Simulation summary

r2SCAN+rVV10 predicts that Be3ZnSe4 (P-43m, #215) has an elastic shear modulus of 47 GPa and a Young's modulus (Y) of 118 GPa.
AMSET without the carriers' screening of phonons (r2SCAN's bands fitted to HSE06's, with spin-orbit coupling) gives BaTeS3 (Pnma, #62) a polar optical phonon (POP) fraction of intrinsic hole scattering at 600 K of 99 %, a p-type power factor anisotropy at 600 K (AMSET, best-axis peak over worst-axis value at the same doping) of 2.3, a p-type PF_max (AMSET, best axis, 600 K) of 5.5 μW/(cm K²), a σ (p = 10¹⁹ cm⁻³, 600 K, AMSET) of 3 S/cm and a hole drift mobility μ computed using AMSET at a carrier density of 10¹⁹ cm⁻³ and 600 K of 2 cm2/V·s.
r2SCAN+U gives YMnFeO5 (Pbam) an enthalpy of formation of -2.55 eV atom⁻¹.
r2SCAN+D4 gives titanium oxybromide (Pmmn, #59) an enthalpy of formation of -2.42 eV atom⁻¹.
r2SCAN+rVV10 gives ZnCd2Hg2Se5 (C2, #5) (temperature: 300) a c-axis lattice thermal conductivity at 300 K from the Boltzmann transport equation with r2SCAN of 0.61 W m-1 K-1.
r2SCAN predicts that NbCuO3 (C2/m, #12) has an electronic part of the relative permittivity at the r²SCAN level of 5.78.
HSE06 predicts that GdKS2 (R-3m, #166) (temperature: 300) has a 4ph share of the total scattering rate of heat-carrying phonons at 300 K (HSE06 phonon BTE) of 7.7 % and a phonon mean-free-path at a normalised accumulated thermal conductivity of 0.5 at 300 K (Peierls–Boltzmann equation, HSE06) of 20.9 nm.
r2SCAN gives the (100) surface of Co4Fe (I4/m, #87) a surface energy σ of 2.76 J/m^2.
r2SCAN+rVV10 predicts that the (210) surface of LaSbTe (Pnma, #62) has a surface energy σ of 0.81 J/m^2.
r2SCAN with the coupling to phonons gives GaPd3Nd4 (Pmm2, #25) an electronic specific heat coefficient γ calculated with r2SCAN of 19.83 mJ/(mol K²).
Meep, on r2SCAN predicts that In3Ag3Mg (R-3, #148) has a wire-grid PER at 365 nm of 25.6 dB and an optical transmission through the wire-grid polarizer (WGP) at 365 nm of 73 %.
r2SCAN predicts that the (110) surface of Sn7Os3 (Im-3m, #229) has a surface energy σ of 1.19 J/m^2.